Within G0W0+BSE, HfZnO₃ (space group R3̄) is found to have a binding energy of the lowest direct exciton of 0.606 eV, an energy of the lowest bright exciton of 5.549 eV and a refractive index at 589 nm with excitons of 2.102. Within G0W0+BSE, NbGaF₆ (space group Fm3̄m) is found to have a binding energy of the lowest direct exciton of 1.973 eV and a refractive index at 589 nm with excitons of 1.472. AlSeH (space group P1) (on the lattice of GaSeH) was studied in G0W0+BSE, where its binding energy of the lowest direct exciton equals 0.527 eV, its energy of the lowest bright exciton equals 3.532 eV and its refractive index at 589 nm with excitons equals 2.352. Within HSE06+BSE, MgCN₂ (space group R3̄m) (+1% uniaxial strain along [0001]) is found to have a binding energy of the lowest direct exciton of 1.644 eV and a refractive index at 589 nm with excitons of 1.925. SnLa₂BaO₆ (space group R3) (+3% uniaxial strain along [0001]) was studied in HSE06+BSE (remark: doubtful), where its binding energy of the lowest direct exciton equals 0.478 eV and its refractive index at 589 nm with excitons equals 2.067. RbPCl₆ (space group C2/m) was studied in HSE06+BSE, where its binding energy of the lowest direct exciton equals 1.986 eV and its energy of the lowest bright exciton equals 2.289 eV. K2TlCl3 (space group Immm) (+1.5% biaxial strain in the (100) plane) was studied in HSE06+BSE, where its binding energy of the lowest direct exciton equals 1.164 eV, its energy of the lowest bright exciton equals 3.774 eV and its refractive index at 589 nm with excitons equals 1.972. CaF₂ (space group Fm3̄m) was studied in HSE06+BSE, where its binding energy of the lowest direct exciton equals 1.221 eV and its refractive index at 589 nm with excitons equals 1.531. In experiments on it, the exciton binding energy is 1 eV (single crystal, from exciton peak to conduction band bottom, spectra accuracy about 0.6 eV, X-ray emission/quantum yield spectra) and the refractive index is 1.434 (fluorspar, at 589 nm).